ordered Ga₀.₅Al₀.₅N (R3m, no. 160) was studied in PET-OMAD-S+D3(BJ) (machine-learned potential), where its volume per atom equals 10.7 Å3/atom. SrSnO3 (P4/mbm) (-0.75% biaxial strain in the (001) plane) was studied in DFT-PBE, where its average electron effective mass equals 0.27 m0.